* AgCa2, (10-10)-cut slab, around 7 angstroms thick, outermost calcium swapped out for magnesium: HSEsol work function 3.15 eV
* Nb2TeS2 (Cm): SCAN+rVV10 density of states within about 0.4 eV of the Fermi level 0.333 states/eV per atom
* NiPd3Co2 (Cm), Zn dopant on a Ni site (Zn_{Ni}), 1 out of 6: DFT-HSE06 density of states within about 0.4 eV of the Fermi level 0.334 states/eV per atom, spin polarisation near the Fermi level -28.69 %
* RhRu3 (Imm2): HSEsol calculated band gap 0.00 eV
* Zn3Cu2 (Fdd2), (100)-oriented surface, 8.7 Å slab: DFT-r2SCAN density of states within about 0.2 eV of the Fermi level 0.298 states/eV per atom
* Ni2Ir5Fe2 (C2/m), (100)-oriented surface, 10.5 Å slab: DFT (LDA) (remark: not the ground state) work function 4.82 eV
* Sn2Ir2Ca (P4/nmm), neutral Sn on the Ir site (Sn_{Ir}) (5-fold site), 30-atom supercell, referenced to the pure elements: DFT-HSE06 (remark: doubtful: it includes the strain energy of another functional's geometry) formation energy 1.38 eV
* Ta3Ti2VC6 (P-1), neutral N interstitial, 24-atom cell: DFT (LDA) density of states within about 0.4 eV of the Fermi level 0.344 states/eV per atom
* Pd14ZnAs (Amm2): DFT-r2SCAN density of states within about 0.4 eV of the Fermi level 1.043 states/eV per atom
* Al2GaNi4Y (R-3m), (10-10)-oriented surface, 4.6 Å slab: DFT-HSE06 work function 3.95 eV
* Co5MoWTi (Amm2): SevenNet-l3i5 (machine-learned potential) volume 12.4 Å³ per atom
* Sc3Pd4Ag (R-3m), neutral Pd vacancy (next to 3 Ag, 6 Pd and 5 Sc), 32-atom cell: optB88-vdW density of states within about 0.4 eV of the Fermi level 0.613 states/eV per atom
* Ca3RhCu (Pmmn): PET-OMat-S (machine-learned potential) shear modulus (Hill average) 19.75 GPa, Young's modulus (Hill average) 50.23 GPa, Poisson's ratio (Hill average) 0.272, longitudinal speed of sound in a polycrystal 4.108 km/s, transverse speed of sound in a polycrystal 2.299 km/s, elastic Debye temperature 258.9 K
* AlTi3N2 MAX phase, neutral vacancy on the Ti sublattice (V_{Ti}) (6-fold site), 48-atom supercell, referenced to the pure elements: DFT-HSE06 (remark: doubtful: it includes the strain energy of another functional's geometry) formation energy 3.55 eV
* Cu2PSe4 (I-42m), Te dopant on a Se site (Te_{Se}), 1 out of 20: DFT-r2SCAN substitution energy 0.36 eV
* MgCa5S6 (C2/m): DFT-HSE06 calculated smallest direct gap 4.196 eV